Simulation summary

With r2SCAN meta-GGA, we obtain for the (110) surface of HfFePtAl in F-43m (8.7 Å film) a surface formation energy of 1.82 J m-2. With HSE06 hybrid DFT, we obtain for the (0001) Au2Ni3Sn2 surface in R-3m (13.5 Å thick) (remark: doubtful: it includes the strain energy of another functional's geometry) a surface formation energy of 1.07 J m-2. With HSE06 hybrid DFT, we obtain for the neutral S vacancy (site 6 of 7) in Be3CdZn3S7 in R3m (calculated in a cell of 42 atoms) a calculated largest spacing between adjacent energy levels near the Fermi level of 2.987 eV and a calculated occupied-unoccupied gap of 2.987 eV. Calculations on Co substituting for Fe in K2FeC4O4 in Fddd (1 in 4) with r2SCAN+rVV10 yield an energy of substitution of 1.91 eV. With HSE06 hybrid DFT, we obtain for SrAuP in P213 a calculated minimum direct energy gap of 1.492 eV. With r2SCAN meta-GGA, we obtain for Hf incorporated on the Ca sublattice in Ca2RhPt3Si4 in C222 (1 out of 6) an energy of substitution of 0.83 eV. Calculations on a (111) film of La6In2N (about 12 Å thick (on the ordered crystal's own axes)) with HSE06 hybrid DFT yield an electronic density of states near the Fermi level (within about 0.2 eV) of 0.817 states/eV per atom. Calculations on the (110) ZrRhAu surface in I4mm (12.1 Å thick) with MGGAC yield a WF of 4.29 eV. With rVV10, we obtain for a two-dimensional crystal of Hf2PtSe4Te2 in Cm (2 monolayers) (remark: doubtful) a CBM depth below vacuum of 4.74 eV. Calculations on La substituting for Ba in Ba2Cu6P3 in P-62m (1 in 6) with HSE06 hybrid DFT yield an electronic density of states near the Fermi level (within about 0.4 eV) of 0.174 states/eV per atom. Calculations on a sheet of CaMgSbI in R-3m (1 layer) with rMS-RPBEl yield a CBM depth below vacuum of 3.44 eV. Calculations on ordered Ga0.625Al0.375As in P-4m2 with r2SCAN+rVV10 yield a calculated largest spacing between adjacent energy levels near the Fermi level of 1.416 eV and a calculated occupied-unoccupied gap of 1.416 eV. Calculations on the (001) LaBrI2 surface in P21/m (15.0 Å thick) with HSE06 hybrid DFT yield an average nearest-neighbor distance ⟨d_NN⟩ of 3.195 Å, a z_max − z_min of the slab's atomic positions of 14.11 Å and a shortest interatomic distance d_min of 3.077 Å. With r2SCAN+D3(BJ), we obtain for the (110) surface of V2MoSi in Ama2 (7.7 Å film) an electronic density of states near the Fermi level (within about 0.2 eV) of 0.858 states/eV per atom. Calculations on the (100) surface of BaIrSnGe in P4/nmm (8.4 Å film) with r2SCAN+D3(BJ) (remark: doubtful) yield an electronic density of states near the Fermi level (within about 0.2 eV) of 0.395 states/eV per atom. Calculations on OsBiSe in P21/c with HSE06 hybrid DFT yield a calculated energy band gap of 1.27 eV. With DFT (PBEsol), we obtain for CaPtAl in Pnma a calculated energy band gap of 0.00 eV. With r2SCAN meta-GGA, we obtain for a neutral O interstitial defect in In3Ga3P4As2 in Pmm2 (24-site supercell, all Δμ = 0 relative to the elemental phases) an E_form of -1.65 eV. With optB86b-vdW, we obtain for a (001) film of GeTe2 (about 12 Å thick, with Se for the outermost Te) a CBM depth below vacuum of 4.95 eV. With MACE-MPA-0 (machine-learned potential), we obtain for YScAg4 in Cmmm a compression modulus of 84 GPa. Calculations on ordered Hg0.75Zn0.25S in Cm with r2SCAN+rVV10 (remark: doubtful: the gap is so narrow that the bands may be inverted) yield a m_h* (harmonic average over directions) of 0.115 mₑ. With PBEsol+D3(BJ), we obtain for Zn incorporated on the Cd sublattice in hexagonal cadmium telluride (1 out of 18) (remark: doubtful: it includes the strain energy of another functional's geometry) an energy of substitution of 0.09 eV. With BEEF-vdW, we obtain for CoAu3Al6 in P3m1 an electronic density of states near the Fermi level (within about 0.4 eV) of 0.271 states/eV per atom. Calculations on Ca5RhPd4 in P4/mmm with SevenNet-l3i5 (machine-learned potential) yield a V/N of 21.6 A^3/atom. Calculations on Cu2HgSiS4 in I-42m with r2SCAN meta-GGA yield a V/N of 19.2 A^3/atom. With DFT (PBEsol), we obtain for Sb incorporated on the Pb sublattice in a sheet of PbFAt (1 out of 8) an energy of substitution of 2.06 eV. With r2SCAN+rVV10, we obtain for Sc4Ga2Ge3O15 in Cc (remark: doubtful: it includes the strain energy of another functional's geometry) an energy relative to the composition-weighted average of Sc2GeO5 and Ga2GeO5 in their C2/c forms of 16.39 meV per atom. With OFR2, we obtain for the (001) NiZnAs surface in P4/nmm (5.5 Å thick) (remark: doubtful: it includes the strain energy of another functional's geometry) a surface formation energy of 0.99 J m-2. Calculations on the (100) surface of Ti2Pt in I4/mmm (7.8 Å film) with r2SCAN meta-GGA yield an average nearest-neighbor distance ⟨d_NN⟩ of 2.645 Å, a z_max − z_min of the slab's atomic positions of 6.188 Å and a shortest interatomic distance d_min of 2.586 Å. With HSE06 hybrid DFT, we obtain for the (110) Ba2Se3 surface in I41md (10.7 Å thick) a CBM depth below vacuum of 3.20 eV. With PBEsol+DMFT, we obtain for Hf4NbC5 in I4/m a largest persistent d-electron local moment in the paramagnet of 0.000 μ_B, a largest instantaneous d-electron local moment of 1.636 μ_B and a quasiparticle mass enhancement 1/Z of 1.014. Calculations on Pd3PtZnCd in I4/mmm with WC (remark: doubtful: it includes the strain energy of another functional's geometry) yield a formation energy per atom of -0.33 eV per atom.